Simulation summary

At the r2SCAN+rVV10 level, EtOH adsorbed on AlN(10-10), with one NH2 on each top Al and one H on each top N (coverage 1.08 per nm², intact) shows a shortest O-H···N hydrogen bond length, from adsorbate H to acceptor N of 1.70 Å and a largest change in O-H bond length on adsorption of 0.051 Å.